Computed values

At the LAK on r2SCAN geometries level, an O atom (bonded to 2 In and 2 Zn at 2.00 to 2.35 Å) in amorphous InGaZnO4 of low density (5.24 g/cm³) (defect-free, quenched sample 7) (remark: such values missed their lab check; a learned potential made the glass; the sign means little, as η is near 1) shows a NQCC C_Q for ¹⁷O of -1.73 MHz.